Pca2_1 ZrO2:Mo with 6.25% Mo and 3.12% charge-compensating vacancies, both on the cation sublattice, fully relaxed, single Zr29Mo2O64 SQS by LDA (remark: not checked against measurements) → Hill-averaged bulk modulus 198 GPa, modulus of rigidity (Hill average) 100 GPa